compound, case, theory, remark, result
bare (110) face of molybdenum, "(cyclopentadienyl)trimethoxohafnium adsorbed, surface cell area 1.12 nm², p = 10 Pa", transition-state theory on rev-vdW-DF2//r2SCAN+rVV10, this method missed its lab check on desorption, "log10 of the equilibrium fractional coverage of the molecular (non-dissociated) precursor state at 250 °C, ignoring its reactions 0.0"
gas-phase reaction ZrCl3(NiPr2) → ZrCl3 + NiPr2, -, a collision-limit estimate on PBE0-D3(BJ), not checked against measurements, "upper-bound log10 k(p→∞) at 200 °C, with k in s⁻¹ -21.3; upper-bound log10 k(p→∞) at 300 °C, with k in s⁻¹ -14.1; upper-bound log10 k(p→∞) at 400 °C, with k in s⁻¹ -9.0"